Computed values

* L12 AgCu3 in Pm-3m: optB88-vdW (remark: doubtful) D(E) averaged from about 0.2 eV below to about 0.2 eV above E_F 0.339 states/eV per atom, avg. Fermi velocity v_F 9.279 10⁵ m/s
* BeHg3S4 in I-42m: HISS calculated lowest direct band-gap energy E_dir 1.862 eV, hole effective mass (harmonic mean over directions) 0.328 m0, polycrystalline shear modulus in the Voigt-Reuss-Hill approximation 27.44 GPa, VRH Young's modulus 73.26 GPa, single-crystal elastic constant C11 97.94 GPa, single-crystal elastic constant C12 62.52 GPa
* PdPt2Bi2 in R-3m, biaxial ε_∥ = -2%, (0001) plane: r2SCAN meta-GGA unit-cell edge length a 4.115 Å, c 21.52 Å, mass density 14.44 g/cc, average nearest-neighbour interatomic distance 2.743 Å, shortest Bi nearest-neighbour distance 2.713 Å, maximum distance from Bi to its first-shell neighbors 2.859 Å
* ThSi2-type yttrium disilicide, ε_[100] = -3%, uniaxial: DFT-LDA D(E) averaged from about 0.2 eV below to about 0.2 eV above E_F 0.392 states/eV per atom
* tantalum disilicide in Cmcm, with the lattice vectors of ZrSi2: HSE06 hybrid DFT softest optical mode frequency at q = 0 (negative if unstable) 39.54 cm^-1
* Hf3Ti2In in Cmmm, pressure: 1.5 GPa: HSE06 hybrid DFT (remark: without LO-TO splitting) highest-frequency Γ mode without LO–TO splitting 258 cm^-1
* Ag2CdSiS3Se in Cm: DFT-LDA atomic volume 21.7 A^3/atom
* Ge5SSe2Te2 in R3m: r2SCAN meta-GGA (remark: doubtful: it relaxed to a cell whose proportions differ from the given one's by over 8%) atomic volume 24.9 A^3/atom
* HfGeN2O in I4mm: MS0 enthalpy of formation -1.25 eV per atom
* Sr5MgN2Sb2 in I4/mmm: DFT-LDA enthalpy of formation -1.07 eV per atom
* BaMg2Ag2 in I4/mmm: DFT (PBEsol) atomic volume 25.6 A^3/atom
* BaCa3Al8 in P3m1: DFT-LDA (remark: doubtful: it includes the strain energy of another functional's geometry) enthalpy of formation -0.31 eV per atom
* TaV2C3 in P4/nmm, with the lattice vectors of TaNb2C3: HSE06 hybrid DFT calculated VBM–CBM gap 0.00 eV
* YZn3As3 in P6_3/mmc: SevenNet-0 (machine-learned potential) (remark: without LO-TO splitting) highest-frequency Γ mode without LO–TO splitting 247 cm^-1
* KNaCu2Se2 in P-3m1, biaxial ε_∥ = -2%, (0001) plane: HSE06 hybrid DFT calculated VBM–CBM gap 1.22 eV
* In2TeS4 in I4/m: DFT (PBEsol) single-crystal elastic constant C44 8.06 GPa, Voigt-Reuss-Hill Poisson ratio ν_VRH 0.210, longitudinal sound velocity v_l (polycrystalline) 2.964 km/s, transverse sound velocity v_t of the polycrystalline aggregate 1.796 km/s, Θ_D (elastic) 201.1 K
* Al2PSb in Pmc2_1, pressure: 2 GPa: r2SCAN meta-GGA unit-cell edge length a 4.062 Å, lattice parameter b 7.052 Å, c 6.697 Å, mass density 3.579 g/cc, average nearest-neighbour interatomic distance 2.431 Å, shortest Al nearest-neighbour distance 2.360 Å
* NbPt3 in P6_3/mmc: MACE-MPA-0 (machine-learned potential) single-crystal elastic constant C44 79.73 GPa, Voigt-Reuss-Hill Poisson ratio ν_VRH 0.333, longitudinal sound velocity v_l (polycrystalline) 4.733 km/s, transverse sound velocity v_t of the polycrystalline aggregate 2.370 km/s, Θ_D (elastic) 314.9 K
* Ba3SnS4 in Pmm2, at 8 GPa: PBEsol+D3(BJ) atomic volume 24.2 A^3/atom
* CuZnHgBO4 in I-4: DFT (PBEsol) (remark: without LO-TO splitting) highest-frequency Γ mode without LO–TO splitting 842 cm^-1
* CoPd in P4/mmm: mBEEF (remark: not the ground state) total magnetic moment per atom 0.00 μ_B/atom; vs lab value: CoPd (Fm-3m): saturation moment per atom 1.16 μB (extrapolated to 0 K and infinite field, magnetic induction)
* TiAuZn in P6_3/mmc: HSE06 hybrid DFT D(E) averaged from about 0.2 eV below to about 0.2 eV above E_F 0.465 states/eV per atom
* CaPtCuGe2 in I-4m2: DFT (PBEsol) enthalpy of formation -0.59 eV per atom
* CuHf2Sb3 in P-4m2: PET-OMAD-S (machine-learned potential) polycrystalline shear modulus in the Voigt-Reuss-Hill approximation 42.28 GPa, VRH Young's modulus 110.7 GPa, single-crystal elastic constant C11 127.9 GPa, single-crystal elastic constant C12 76.53 GPa, single-crystal elastic constant C13 75.94 GPa, single-crystal elastic constant C33 164.0 GPa